When substitutional Si at the Ru site of the Σ5 (310)[001] symmetric tilt grain boundary in CsCl-type RuAl (substituting on the most compressed Ru site, one solute atom per 0.84 nm²) is calculated with r²SCAN (remark: not checked against measurements), the energy change on moving the solute from a substitutional site in bulk RuAl to the segregation site is 0.86 eV.